1. pristine α-Al2O3(0001), surface Al atom (bonded to 3 O, and to C of the adsorbate; 0.4 Å above the adsorbate-free surface's top heavy atom) beside intact adsorbed CH2, coverage = 0.73/nm2: r²SCAN+rVV10 shortest Al–O bond length 1.71 Å, distance from Al to its farthest bonded O neighbor 1.86 Å, Al–C bond length to the adsorbate 1.92 Å